Computed values

r²SCAN gives interstitial H in NbB2 [P6/mmm] (lowest-energy site, H coordinated by 1 B) (remark: the real crystal is probably full of vacancies, unlike this ideal one) a shortest H-B interatomic distance of 1.42 Å and a separation of the hydrogen atom from the closest ideal H-neighboring boron lattice site of 1.36 Å.